When the H$_{2}$S/InP(110) adsorption system with a bare substrate (undissociated, 0.68 molecules/nm²) is calculated with r2SCAN+rVV10, the closest bonding distance of adsorbate S to surface In is 2.74 Å and the largest S-H bond length change, adsorbed minus free molecule is 0.030 Å.
We ran r2SCAN+rVV10 on H2S adsorbed on fluorinated bixbyite In2O3(111), with 10.1 F per nm² (coverage 0.56 per nm², intact) (remark: one of several forms of this termination; a bond of the surface opens) and found that its closest bonding distance of adsorbate S to surface In is 2.61 Å, its shortest hydrogen bond donated by the adsorbate's S-H group, H···F distance is 1.63 Å and its largest S-H bond length change, adsorbed minus free molecule is 0.056 Å.